| compound | symmetry | functional | elastic stiffness coefficient c44 [GPa] | Poisson's ratio (Hill) | polycrystalline longitudinal sound velocity [km s⁻¹] | polycrystalline shear wave velocity [km s⁻¹] | Debye temperature from elastic wave velocities [K] |
|---|---|---|---|---|---|---|---|
| Sc-Ga compound Sc3Ga | #221 | DFT-HSE06 | 41.26 | 0.284 | 5.304 | 2.915 | 348.3 |